an isolated pair of neutral Cs and Pb atoms, lowest electronic state found, relative to the separate atoms by scalar-relativistic r2SCAN (remark: not checked against measurements; lacks spin-orbit coupling, which matters here) → interatomic potential energy U(r) at r = 2 Å 10.07 eV, interatomic potential energy U(r) at r = 2.2 Å 4.783 eV, interatomic potential energy U(r) at r = 2.4 Å 2.057 eV, interatomic potential energy U(r) at r = 2.6 Å 0.550 eV, interatomic potential energy U(r) at r = 2.8 Å -0.549 eV, interatomic potential energy U(r) at r = 3 Å -1.157 eV
hydroxylated α-cristobalite SiO2(101) with 4.9 single silanols per nm², etch step (*O)3Si(OH) + HCl(g) + H2O(g) → (*O)3SiCl + H2O(g) + H2O(g) (HCl replacing OH, with H2O as the proton's relay), 1.63 nm² cell by r2SCAN+rVV10 (remark: the saddle covers only a later part of the step) → lower bound on ν‡, the imaginary frequency at the saddle point 106 1/cm
aqueous reaction of H3PO4 with Si(NH2)3–NHSiF3 (a molecular model of silicon nitride) to cleave the Si–N linkage, 3 further explicit waters, etchant at 1 mol/L, associative path by r2SCAN-D4/SMD//B3LYP-D4 (remark: this method missed its lab check; probably overstates the barrier, as another protonated group would leave first; ωB97M-V's Si-N barriers are far below those from measured etch rates) → Gibbs free energy barrier at 25 °C (largest rise from the reactants or any preceding minimum, including off-path minima) 114.5 kJ mol⁻¹, common logarithm of the transition-state theory (TST) rate per bond per second in 1 molar etchant at 25 °C -7.3
wurtzite GaN with Dy on 4.17% of the cation sites, stress-free, one quasi-random Ga46Dy2N48 cell, single domain by DFT-LDA (remark: not checked against measurements) → C11 344 GPa, C12 137 GPa, C13 107 GPa, C33 373 GPa, C44 89 GPa
AlSb (space group F-43m), tungsten interstitial defect by r2SCAN+rVV10 with HSE06 band edges (remark: a lower state may be missing; spin-orbit coupling matters here, and is left out; less sure for a partly filled d or f shell) → trap level E_t − E_v (+/0) 0.64 eV, trap depth E_c − E_t (+/0) 1.12 eV
reaction Rh(EtCp)(cod)* + O* → Rh(cyclo[CH2CH2CHCHCH2CHCHCH])(EtCp)* + OH* on Rh(211), cod: 1,5-cyclooctadiene by r2SCAN+rVV10//rev-vdW-DF2 (remark: the same calculation in rev-vdW-DF2 missed its lab check; the slab's lower magnetic state isn't used) → activation energy E_a (reference: reactants adsorbed separately) 1.75 eV
an isolated pair of neutral Al and Sn atoms, lowest electronic state found, head-on collision, by centre-of-mass energy by scalar-relativistic MP2 (remark: not checked against measurements; the basis may hold a barely bound electron too tightly) → minimum internuclear distance at a collision energy of 3000 eV 0.3626 Å
a-InGaZnO4 obtained at a quenching rate of 3 K ps⁻¹, Zn atom (bonded to 4 O; 2.07 Å from the defect) at an O vacancy (charge +2; the missing O was bonded to 1 In, 1 Ga and 2 Zn; nearest metals Zn at 2.1 Å, In at 2.2 Å, Zn at 2.3 Å, Ga at 2.6 Å and Ga at 3.6 Å) by HSE06 on r2SCAN geometries (remark: such values missed their lab check; a learned potential made the glass; includes a lasting rearrangement of the glass) → ⁶⁷Zn quadrupole coupling constant (C_Q) -23.3 MHz